DFT results

Q: What does rVV10 give for HfZrTiSe6 (P312) (at 2 GPa) (remark: without LO-TO splitting)?
A: The highest Γ-point phonon frequency is 250 1/cm.